First-principles data

β-Si3N4(0001) slab capped with 6.0 NH2/nm² and 6.0 NH/nm², etch step (*N)2(*NH)SiBr + HF(g) + H2O(g) → (*N)2(*NH)SiF + HBr(g) + H2O(g) (HF replacing Br, with H2O as the proton's relay), supercell cross-section 1.50 nm² by HSE06-D3(BJ)//r2SCAN+rVV10 (remark: r2SCAN+rVV10 missed its lab check on barriers; a higher saddle may lie on the way; a proton is already shared or passed in the adsorbed state; the saddle covers only part of the step) → barrier height ΔE‡ above the adsorbed pre-reaction complex 1.83 eV
otherwise bare Si0.5Ge0.5(001)-2×1 surface, biaxially strained by −2.0% to match the in-plane lattice of Si, reaction Si2H5* → SiH2* + SiH3* (decomposition of an adsorbed fragment; the group's SiH3 moves to a surface Si atom that is two bonds from its site, and its Si atom bonds to a surface Ge atom that is two bonds from its site) at the two atoms of one dimer (Si-Si2H5 and Si-H), periodic surface cell, 2.36 nm² by r2SCAN+rVV10 (remark: this method missed its lab check on barriers; a lower path may exist; one random arrangement of the alloy; the reference surface isn't in its lowest form) → energy barrier measured from the start of the path 1.91 eV
Si(100)-2×1 slab with one NH2 on every dimer atom on one side of the row and one H on every dimer atom on the other, reaction N-H* + AlCl3 → N-AlCl2* + HCl (first ligand exchange), slab area 1.18 nm² per cell by RPBE//r2SCAN+rVV10 (remark: r2SCAN+rVV10 missed its lab check on barriers; the saddle may be that of another motion) → activation barrier, largest rise from a minimum to a saddle 1.07 eV, saddle-point energy relative to the reactant asymptote -0.04 eV, reverse barrier from an intermediate 0.32 eV, largest energy rise from any state to any later state along the reaction coordinate, including product desorption 1.07 eV
Ge(111), with one H on each top Ge atom, etch step (*Ge)GeH2F + H2O(g) → *GeH + GeH2F(OH)(g) (H2O breaking the last Ge-Ge back bond), 1.25 nm² cell by r2SCAN+rVV10 (remark: this method missed its lab check on barriers) → barrier height ΔE‡ above the adsorbed pre-reaction complex 1.59 eV, saddle-point energy relative to the separated-reactant asymptote 1.24 eV, reverse activation energy relative to the adsorbed products 1.13 eV, overall activation barrier including desorption (largest uphill energy difference from any state to a later one) 1.59 eV
a-SiO2 surface, OH coverage 4.1 nm⁻², etch step (*O)2Si(OH)2 + HF(g) + NH3(g) → (*O)SiF(OH)2 + *OH + NH3(g) (HF breaking the Si-O back bond, with NH3 as the proton's relay), site with one Si atom initially bonded to four O atoms (1.60, 1.63, 1.64, 1.64 Å), 1.45 nm² surface cell by ωB97M-V//r2SCAN+rVV10 with a CCSD(T) cluster correction (remark: r2SCAN+rVV10 missed its lab check on barriers; a higher saddle may lie on the way; one patch of a glass that a learned potential made; one site of one small amorphous model; the saddle covers only a later part of the step; the surface is metastable, as it has a lower form) → barrier height measured from the adsorbed state 0.58 eV, saddle-point energy relative to the separated reactants -0.96 eV
5-fold site of α-AlF3(01-12), ligand transfer F* + AlCl(CH3)2 → Cl* + AlF(CH3)2, which hands Cl to a top Al atom (originally bonded to 5 F; already with 2 Cl in place of as many F), 1.92 nm^2 surface supercell by rev-vdW-DF2//r2SCAN+rVV10 (remark: r2SCAN+rVV10 missed its lab check on barriers; a higher saddle may lie on the way; a lower path may exist; other bonds change too; the barrier may be largely the molecule's release from another site) → barrier height measured from the adsorbed state 1.88 eV, saddle-point energy relative to the separated reactants -0.04 eV, reverse activation energy from the adsorbed products 0.58 eV
fluorinated α-Al2O3 (0001) surface with an F coverage of 10.2 nm⁻², ligand transfer F* + GaCl3 → Cl* + GaFCl2, which hands Cl to a top Al atom (originally bonded to 2 O and 2 F), 1.37 nm^2 surface supercell by ωB97M-V//r2SCAN+rVV10 (remark: r2SCAN+rVV10 missed its lab check on barriers; a higher saddle may lie on the way; the starting site has a lower form) → barrier height measured from the adsorbed state 0.42 eV, saddle-point energy relative to the separated reactants -0.70 eV, reverse activation energy from the adsorbed products 0.22 eV